Computed values

- Ti5Si3 thermal ALD (Ti(CH3CH(CH3)O)4 pulse, then Si2H6 pulse) on the Si/Ti-terminated (0001) face of Ti5Si3, doses: 10 Pa for 2 s then 100 Pa for 10 s, with 5 s purges: a mean-field microkinetic model on r²SCAN+rVV10//rev-vdW-DF2 (worse than guessing on published processes) (remark: this model missed its lab check; the model has no sink for the precursor's carbon, so any that stays limits growth; no growth of Ti5Si3, with solid Ti2O3 favoured; that may be false, as this functional puts deposition too far uphill) net per-cycle Si growth at 100 °C 0.00 atoms/nm², net per-cycle Ti growth at 100 °C 0.00 atoms/nm²
- Si-terminated C49-TiSi2(021) (axes a < c < b) under thermal ALD of TiSi2 with Ti(CH3CH(CH3)O)4 and SiH3Cl pulses in that sequence, doses: 10 Pa for 2 s then 100 Pa for 10 s, with 5 s purges: a mean-field microkinetic model on rev-vdW-DF2 (worse than guessing on published processes) (remark: this model missed its lab check; growth from the precursor alone may be false; the model has no sink for the precursor's carbon, so any that stays limits growth; saturation is unsure, as dense layers rebuild the surface; no growth of TiSi2, with solid SiC favoured; that may be false, as this functional puts deposition too far uphill; the precursor alone deposits more if its residues can form a compound) net per-cycle Si growth at 400 °C 0.00 atoms/nm², net per-cycle Ti growth at 400 °C 0.00 atoms/nm²
- CoSi thermal ALD with alternating CoH(PF3)4 and SiH2Cl2 pulses, CoH(PF3)4 first, on CoSi(100) with mixed Co–Si termination, doses: 10 Pa for 2 s then 100 Pa for 10 s, with 5 s purges: a mean-field microkinetic model on optB88-vdW//rev-vdW-DF2 (worse than guessing on published processes) (remark: this model missed its lab check; growth from the precursor alone may be false; some by-products' volatility is assumed; no growth of CoSi; that may be false, as this functional puts deposition too far uphill) net per-cycle Si growth at 200 °C 0.0069 atoms/nm²
- thermal ALD of TiSi on Si-terminated TiSi(210) (axes b < c < a) from Ti(CH3)2Cp2, then SiH3Cl, doses: 10 Pa for 2 s then 100 Pa for 10 s, with 5 s purges: a mean-field microkinetic model on rev-vdW-DF2 (worse than guessing on published processes) (remark: this model missed its lab check; growth from the precursor alone may be false; the model has no sink for the precursor's carbon, so any that stays limits growth; no growth of TiSi, with solid SiC favoured; that may be false, as this functional puts deposition too far uphill) net per-cycle Si growth at 100 °C 0.00 atoms/nm², net per-cycle Ti growth at 100 °C 0.00 atoms/nm², net per-cycle Si growth at 200 °C 0.00 atoms/nm², net per-cycle Ti growth at 200 °C 0.00 atoms/nm², net per-cycle Si growth at 400 °C 0.00 atoms/nm², net per-cycle Ti growth at 400 °C 0.00 atoms/nm²
- thermal ALD of TaSi2 on Si-terminated TaSi2(10-12) from TaH3Cp2, then SiH3Cl, doses: 10 Pa for 2 s then 100 Pa for 10 s, with 5 s purges: a mean-field microkinetic model on rev-vdW-DF2 (worse than guessing on published processes) (remark: this model missed its lab check; the model has no sink for the precursor's carbon, so any that stays limits growth; saturation is unsure, as dense layers rebuild the surface; no growth of TaSi2, with solid SiC favoured; that may be false, as this functional puts deposition too far uphill) net per-cycle Si growth at 400 °C 0.00 atoms/nm², net per-cycle Ta growth at 400 °C 0.00 atoms/nm²
- ZrSi2 thermal ALD on ZrSi2(021), Si-terminated (axes c < a < b), dosing ZrBr4, then Si2Cl6, then H2, doses: 10 Pa for 2 s then 100 Pa for 10 s then 100 Pa for 10 s, with 5 s purges: a mean-field microkinetic model on r²SCAN+rVV10//rev-vdW-DF2 (worse than guessing on published processes) (remark: this model missed its lab check; some by-products' volatility is assumed; no growth of ZrSi2; that may be false, as this functional puts deposition too far uphill) net per-cycle Si growth at 100 °C 0.00 atoms/nm², net per-cycle Zr growth at 100 °C 0.00 atoms/nm², net per-cycle Si growth at 200 °C 0.00 atoms/nm², net per-cycle Zr growth at 200 °C 0.00 atoms/nm², net per-cycle Si growth at 300 °C 0.00 atoms/nm², net per-cycle Zr growth at 300 °C 0.00 atoms/nm²
- NbCl5/Si2Cl6/H2 thermal ALD of NbSi2 (dosed in that order) on Si-terminated NbSi2(10-12), doses: 10 Pa for 2 s then 100 Pa for 10 s then 100 Pa for 10 s, with 5 s purges: a mean-field microkinetic model on rev-vdW-DF2 (worse than guessing on published processes) (remark: this model missed its lab check; some by-products' volatility is assumed; saturation is unsure, as dense layers rebuild the surface; no growth of NbSi2, with solid Nb3Cl7 favoured; that may be false, as this functional puts deposition too far uphill) net per-cycle Si growth at 100 °C -0.0086 atoms/nm²